DFT results

## Ta<sub>4</sub>Nb<sub>4</sub>SiCN<sub>4</sub> (C222, #21)
MACE-MPA-0 (machine-learned potential) results
volume: 13.0 Å³ per atom

## InBAs2 (R3m), (11-20) surface, 3.8 Å film
LDA results
EA: 4.38 eV

## ordered AlAs<sub>0.5</sub>Sb<sub>0.5</sub> (P3m1, #156)
PBE results
Hill shear modulus: 32.33 GPa
Hill Young's modulus E<sub>H</sub>: 81.35 GPa
single-crystal elastic constant C11: 102.6 GPa
single-crystal elastic constant C12: 36.33 GPa
single-crystal elastic constant C13: 26.53 GPa
single-crystal elastic constant C33: 121.0 GPa

## TiTaC (Imma, #74), (110) slab, slab thickness = 8.7 Å
r2SCAN results
remark: doubtful: it includes the strain energy of another functional's geometry
surface formation energy: 2.21 J/m²

## TaNbC (P3m1, #156)
r2SCAN results
unit-cell parameter a: 3.123 angstrom
c lattice constant: 4.963 angstrom

## HfZr<sub>2</sub>TiN<sub>4</sub> (R3m, #160)
PBE results
density of electronic states g(E) within roughly 0.4 eV on either side of the Fermi level: 0.358 states/eV per atom

## α-ditantalum carbide, Ta<sub>i</sub> (q = 0) defect, 27-atom supercell, C-rich conditions
PBEsol results
formation enthalpy: 10.26 eV

## wolfram
PBEsol results
density of electronic states g(E) within roughly 0.4 eV on either side of the Fermi level: 0.471 states/eV per atom
Hill shear modulus: 157.0 GPa
Hill Young's modulus E<sub>H</sub>: 405.9 GPa
single-crystal elastic constant C11: 547.6 GPa
single-crystal elastic constant C12: 215.7 GPa
single-crystal elastic constant C44: 151.3 GPa
experiment: shear modulus 160 GPa (298 K, annealed), Young's modulus 400 GPa (bulk), C11 523 GPa (bcc, single crystal, 298 K), C12 198 GPa (cubic, single crystal, 293 K), C44 151.4 GPa (bcc, single crystal, 298 K)

## ScZnAlO<sub>4</sub> (R3m, #160), (11-20) slab, slab thickness = 6.4 Å
MACE-MPA-0 (machine-learned potential) results
surface formation energy: 1.06 J/m²

## NaNCO (R3m, #160), (11-20) slab, slab thickness = 6.9 Å
LDA results
surface formation energy: 0.30 J/m²

## germanium, Al<sub>Ge</sub> defect, site fraction 1/32
GFN1-xTB (tight binding) results
theoretical gap between the highest occupied and lowest unoccupied levels: 0.000 eV

## Al<sub>2</sub>Ga<sub>2</sub>P<sub>3</sub>As (Cm, #8)
HSE06@PBE results
theoretical energy gap: 2.17 eV